Ga₂TeF₄ [Pmma]; r²SCAN+rVV10; formation energy per atom -2.21 eV atom⁻¹
BaCdPF [P4/nmm]; r2SCAN; formation energy per atom -2.05 eV atom⁻¹
NbMnP [Pnma]; r2SCAN; formation energy per atom -0.86 eV atom⁻¹
Bi2Ti2O7 [Fd-3m]; r²SCANh; formation energy per atom -2.37 eV atom⁻¹
Mn4AlSnGe [P4/nmm]; r2SCAN; formation energy per atom -0.11 eV atom⁻¹
Cu₂TiO₄ [P1]; r2SCAN; formation energy per atom -1.80 eV atom⁻¹
YPt₅Al₂ [I4/mmm]; r2SCAN; formation energy per atom -1.14 eV atom⁻¹
Mn₃Si [Pm3̄m]; r2SCAN; formation energy per atom -0.23 eV atom⁻¹; vs measured: Mn3Si (Fm-3m): formation enthalpy = -137 kJ/mol, or -0.356 eV/atom (298 K)
AuIrO₄ [R3̄m]; r2SCAN; formation energy per atom -0.48 eV atom⁻¹
LaMnHfO₅ [C2]; r²SCAN+U; formation energy per atom -3.21 eV atom⁻¹
ZrGe₃ [Pmma]; r2SCAN; formation energy per atom -0.23 eV atom⁻¹
Ni₂Sb₂Te₅ [P3]; r²SCAN+rVV10; formation energy per atom -0.16 eV atom⁻¹